- baddeleyite-type HfO2, niobium–tin defect pair (Nb_Hf–Sn_Hf), charge +1, atom: Nb with 7 O at 1.93 to 2.27 Å, part of the defect: r2SCAN ΔSCF (remark: such values missed their lab check, which had only other elements) core-level Nb 3d binding-energy shift (relative to Nb on Hf's site at charge +1) -0.11 eV, initial-state part of the Nb 3d shift (relative to Nb on Hf's site at charge +1) -0.12 eV, final-state (screening) part of the Nb 3d shift (relative to Nb on Hf's site at charge +1) 0.01 eV